a-InGaZnO (In:Ga:Zn = 5:1:3), Zn atom (bonded to 4 O at 1.96 to 2.00 Å), defect-free, quenched sample 6 | r²SCAN (remark: such values missed their lab check; a learned potential made the glass) | zinc-67 quadrupolar coupling C_Q 31.0 MHz | quadrupolar asymmetry parameter ηQ 0.11
amorphous In-Zn-O with In:Zn = 1:2, Zn atom (bonded to 4 O; 3.22 Å from the defect) (the lower in coupling of 2 such) at an O vacancy (charge 0; the missing O was bonded to 2 In and 2 Zn; nearest metals In at 1.7 Å, Zn at 2.1 Å, Zn at 2.4 Å, In at 2.6 Å and Zn at 3.2 Å) | LAK on r²SCAN geometries (remark: such values missed their lab check; a learned potential made the glass; it may ionize in a larger cell; the sign means little, as η is near 1) | zinc-67 quadrupolar coupling C_Q -19.1 MHz